Q: What does DFT-r2SCAN give for CdPaTaO6 (P-31c)?
A: The conduction-band effective mass parallel to the ab plane is 17 m_e and the electron effective mass along c is 20 m_e.

Task: estimate the r2SCAN+rVV10 result for monoclinic C5H9Br4FeN2 (P21, monoclinic).
Answer: electron effective mass along c 12 m_e

Q: What does DFT-r2SCAN give for AgBSe2 (I-42d)?
A: The conduction-band effective mass parallel to the ab plane is 0.31 m_e and the electron effective mass along c is 0.25 m_e.

Q: What does r2SCAN+U+rVV10 give for monoclinic Li2Fe2Cl7 (C2/m, monoclinic)?
A: The m_e* at 5° from c is 1.1 m_e and the electron eff. mass (5° off the (100) normal) is 21 m_e.

Q: What does DFT-r2SCAN give for orthorhombic RbLiLu2O4 (Cmcm, orthorhombic)?
A: The electron mass parallel to the a-axis is 0.39 m_e, the electron effective mass along the b axis is 1.0 m_e and the electron effective mass along c is 1.4 m_e.

Task: estimate the DFT-r2SCAN result for MgTeO4 (P21/c).
Answer: electron effective mass m_e* at 2° from the (001) normal 0.40 m_e, m_e* (2° from [100]) 0.44 m_e and electron effective mass along the b axis 0.57 m_e

Q: What does r2SCAN+rVV10 give for rhombohedral SrAg2SnBr6 (R-3, rhombohedral)?
A: The conduction-band effective mass parallel to the ab plane is 0.59 m_e and the electron effective mass along c is 2.1 m_e.

Q: What does DFT-r2SCAN give for orthorhombic PbAl2S4 (Cccm, orthorhombic)?
A: The electron effective mass along c is 0.49 m_e, the electron effective mass along the b axis is 0.51 m_e and the electron mass parallel to the a-axis is 5.4 m_e.

Q: What does DFT-r2SCAN give for LiCa2ReN4 (P21/m)?
A: The m_e* at 11° from c is 0.69 m_e, the electron effective mass along the b axis is 0.77 m_e and the electron eff. mass (11° off the (100) normal) is 2.2 m_e.

Task: estimate the r2SCAN+rVV10 result for monoclinic Cs2CeAg2S4 (C2/m, monoclinic).
Answer: electron effective mass along the b axis 7.9 m_e

Task: estimate the r2SCAN+rVV10 result for Rb3CuMg2Cl9 (C2/m).
Answer: electron effective mass along the b axis 2.2 m_e, conduction-band effective mass along the bc-plane normal 5.8 m_e and electron effective mass along c 34 m_e

Q: What does DFT-r2SCAN give for orthorhombic Sc3SbO7 (C2221, orthorhombic)?
A: The electron effective mass along c is 1.2 m_e, the electron mass parallel to the a-axis is 1.4 m_e and the electron effective mass along the b axis is 34 m_e.

Task: estimate the r2SCAN+rVV10 result for orthorhombic CuScSb2S5 (Cmc21, orthorhombic).
Answer: electron mass parallel to the a-axis 0.24 m_e, electron effective mass along the b axis 0.41 m_e and electron effective mass along c 1.0 m_e

Task: estimate the DFT-r2SCAN result for α-copper(II) molybdate.
Answer: m_e* (7° from [100]) 6.3 m_e and m_e* at 10° from c 9.0 m_e

Task: estimate the r2SCAN+rVV10 result for triclinic C26H30Co2N16O6 (P-1, triclinic).
Answer: electron effective mass at 14° from the b axis 6.5 m_e and m_e* (2° from [100]) 29 m_e

Q: What does r2SCAN+rVV10 give for 2H-MoS2 (P63/mmc)?
A: The conduction-band effective mass parallel to the ab plane is 0.53 m_e and the electron effective mass along c is 3.5 m_e.
Measurements on MoS2 (P63/mmc) find an electron mass of 0.85 m_e (approximate, electron-doped surface layer, density of order 1e13 cm-2, ARPES).

Task: estimate the DFT-r2SCAN result for orthorhombic K3PtHS2O6Cl2 (Cmc21, orthorhombic).
Answer: electron mass parallel to the a-axis 0.83 m_e, electron effective mass along c 1.9 m_e and electron effective mass along the b axis 2.3 m_e

Q: What does r2SCAN+rVV10 give for orthorhombic SrErCuTe3 (Cmcm, orthorhombic)?
A: The electron mass parallel to the a-axis is 0.27 m_e, the electron effective mass along the b axis is 0.90 m_e and the electron effective mass along c is 0.92 m_e.

Task: estimate the DFT-r2SCAN result for monoclinic RbPuO4 (P21/c, monoclinic).
Answer: electron effective mass along c 2.5 m_e and electron effective mass along the b axis 2.7 m_e

Q: What does DFT-r2SCAN give for orthorhombic sodium rhodanide (NaSCN) (Pnma, orthorhombic)?
A: The electron effective mass along c is 0.71 m_e, the electron effective mass along the b axis is 2.1 m_e and the electron mass parallel to the a-axis is 6.3 m_e.

Task: estimate the r2SCAN+rVV10 result for monoclinic C12H12N2O2 (P21/c, monoclinic).
Answer: electron eff. mass (32° off the (100) normal) 1.2 m_e, electron effective mass along the b axis 2.0 m_e and conduction-band effective mass at 7° from [101] 2.0 m_e

Task: estimate the r2SCAN+U+rVV10 result for trigonal TiVBr6 (P-31m, trigonal).
Answer: conduction-band effective mass parallel to the ab plane 31 m_e and electron effective mass along c 0.73 m_e

Q: What does DFT-r2SCAN give for triclinic CaB4O6F2 (P-1, triclinic)?
A: The electron effective mass m_e* at 4° from the (001) normal is 0.52 m_e, the m_e* (8° from [100]) is 0.75 m_e and the electron effective mass m* along a direction tilted 14° from the reciprocal axis b* is 0.79 m_e.

Task: estimate the DFT-r2SCAN result for trigonal Li2NiP2S6 (P312, trigonal).
Answer: conduction-band effective mass parallel to the ab plane 12 m_e